Computed values

Calculations on O4 Ta1 Ti1 [P21/c] with r2SCAN+U yield a ρ of 7.09 g cm⁻³ and an energy above the convex hull of competing phases of 9 meV atom⁻¹.
Calculations on Ir1 Pt1 Se3 Te1 [P2/m] with r2SCAN yield a G-modulus of 36 GPa and an elastic modulus (E) of 93 GPa.
With PBEsol, we obtain for Ba2 Nd7 P6 [R-3m] a bulk modulus of 41 GPa.
Calculations on the (100) face of Mo3 O12 Sc2 [Pbcn] with r2SCAN yield an E_surf of 0.37 J m⁻².
With r2SCAN, we obtain for B2 F2 O7 P2 [P1] a G-modulus of 33 GPa and an elastic modulus (E) of 74 GPa.
Calculations on Hg1 Zn2 [Cmcm] with r2SCAN+rVV10 yield a G-modulus of 27 GPa and an elastic modulus (E) of 70 GPa.
Calculations on Th3Ni3Sb4 [I-43d] with r2SCAN yield a bulk modulus of 112 GPa.
Calculations on Rb6MnInO6 [P21] with r2SCAN+U yield a ρ of 4.33 g cm⁻³ and an energy above the convex hull of competing phases of 15 meV atom⁻¹.
Experiment gives Al1 N1 (P63mc) a thermal conductivity of 2.85 W/(cm K), or 285 W/(m K) (2H). Calculations on Al1 N1 (temperature: 300, grain: 20) with r2SCAN+rVV10 yield a largest principal value of the r2SCAN BTE lattice thermal conductivity tensor at 300 K of 359.40 W/(m·K), a direction-averaged phonon thermal conductivity of the isotopically pure crystal at 300 K from the Boltzmann transport equation with r2SCAN of 346.77 W/(m·K), a four-phonon scattering rate of heat-carrying phonons normalized to their total rate at 300 K (Boltzmann equation, r2SCAN functional) of 2.1 %, a phonon mean-free-path at a normalised accumulated thermal conductivity of 0.5 at 300 K (Peierls–Boltzmann equation, r²SCAN) of 279.9 nm, a κ_L along a at 300 K (BTE, r2SCAN) of 359.40 W/(m·K) and a component of the lattice thermal conductivity tensor along b at 300 K (DFT-r2SCAN, BTE) of 359.40 W/(m·K).
With r2SCAN, we obtain for Al1 In7 O12 [P21/c] (NM calculation) a cell volume per atom of 12.6 Å³ per atom.
Calculations on C1 Mn1 N2 [R-3m] (temperature: 300) with r2SCAN (remark: without scattering by spins) yield a largest principal value of the r2SCAN BTE lattice thermal conductivity tensor at 300 K of 11.40 W/(m·K), a direction-averaged phonon thermal conductivity of the isotopically pure crystal at 300 K from the Boltzmann transport equation with r2SCAN of 9.36 W/(m·K), a κ_L along a at 300 K (BTE, r2SCAN) of 8.34 W/(m·K), a component of the lattice thermal conductivity tensor along b at 300 K (DFT-r2SCAN, BTE) of 8.34 W/(m·K) and a c-axis phonon thermal conductivity κ_ph at T = 300 K (Boltzmann transport equation, r²SCAN meta-GGA) of 11.40 W/(m·K).
Calculations on Ge1 O4 Si1 [Cmmm] with r2SCAN yield a total magnetic moment per atom of 0.00 μ_B/atom.